Simulation summary

- rhombohedral ScCd2BiO6 in R3: r2SCAN+D3(BJ)-ATM lowest q = 0 optical phonon frequency ν_opt (minus sign if imaginary) 93.91 cm^-1, direction-averaged optical dielectric constant 5.037, directionally averaged long-wavelength refractive index 2.244